Within PBEsol, trigonal CdHgZn<sub>2</sub>S<sub>4</sub> (space group P3m1, #156) (-1.2% (0001) biaxial strain) is found to have an atomic volume of 21.7 Å³/atom.